When thortveitite-type manganese(II) pyrophosphate [No. 12] is calculated with r²SCANh, the calculated bandgap energy is 4.86 eV.

When olivine-type lithium magnesium phosphate is calculated with RPBE, the calculated bandgap energy is 5.41 eV.